{"compound": "YNiAlSi", "space_group": "Cmcm", "method": "r2SCAN", "magnetization M [Bohr magnetons per atom]": 0.0}